Ag2InGaTe4 [I-42m] by r2SCAN => formation enthalpy -0.34 eV/atom
YZn₂SbO₆ [R3] by HSE06 (remark: doubtful: it includes the strain energy of another functional's geometry) => formation enthalpy -2.09 eV/atom
VRhCoPd [Pmmm] by MS-PBEl (remark: doubtful: it includes the strain energy of another functional's geometry) => formation enthalpy -0.30 eV/atom
TiVB₂ [P2₁/c] by LDA (remark: doubtful: it includes the strain energy of another functional's geometry) => formation enthalpy -0.86 eV/atom
Hf3B2 [P4/mbm] by LDA (remark: doubtful: it includes the strain energy of another functional's geometry) => formation enthalpy -0.49 eV/atom
Ca3Al2In4 [C2/m] by r2SCAN => formation enthalpy -0.44 eV/atom
MgCu₂HfTe₄ [I-42m] by r2SCAN => formation enthalpy -0.53 eV/atom
PdCo₂Pt₅Ni₂ [P2/m] by LDA (remark: doubtful: it includes the strain energy of another functional's geometry) => formation enthalpy -0.04 eV/atom